Simulation summary

Task: estimate the ωB97M-V//ωB97X-D3(BJ) result for rearranged MoSCl4⁺ → MoCl4 + S⁺ (gas phase) (remark: not checked against measurements; unsure, as CCSD(T) disagrees).
Answer: dissociation energy at 0 K 3.92 eV